{"compound": "rutile TaO2", "space_group": "P4_2/mnm, no. 136", "method": "LDA", "mass density [g/cm^3]": 10.26, "average nearest-neighbor distance [Å]": 1.999, "cell parameter a [Å]": 4.919, "lattice parameter c [Å]": 2.848, "avg. NN distance at the Ta site (6 neighbors) [Å]": 2.035, "observed": "density 10 g/cm³ (tetragonal, 298 K), a = 4.71, c = 3.06 Å (rutile)"}
{"compound": "SmLaSb2Te2", "space_group": "P4mm", "system": "+0.75% biaxial strain in the (100) plane", "method": "PBEsol", "lattice parameter c [Å]": 9.371, "mass density [g/cm^3]": 7.401, "average nearest-neighbor distance [Å]": 3.144, "smallest first-neighbour distance of lanthanum [Å]": 3.195, "maximum distance from La to its first-shell neighbors [Å]": 3.423, "(100) out-of-plane strain [%]": -0.612}